First-principles data

| Crystal | Space group | Functional | Magnetic moment [μB per atom] |
|---|---|---|---|
| VTe$_2$ (vanadium ditelluride) | No. 187 | TPSS | 0.32 |
| Fe$_2$Ga$_2$La | No. 139 | r2SCAN+rVV10 | 0.96 |